DFT results

When interstitial Mo in monoclinic hafnia (charge -3, spin 1/2, about C1 symmetry, nucleus: Hf with 7 O at 2.10 to 2.28 Å and 1 Mo at 2.55 Å, 2.55 Å from the atom with the most spin) is calculated with r2SCAN on HSE06 geometries (remark: hardly checked against measurements for such a metal; this charge is never the stable one; the orbital term is left out, and may be large; the isotropic part lacks core polarization), the ¹⁷⁷Hf Fermi contact hyperfine interaction is 38.2 MHz and the dipolar ¹⁷⁷Hf hyperfine coupling constant T (A∥ = a_iso + 2T) is 5.65 MHz.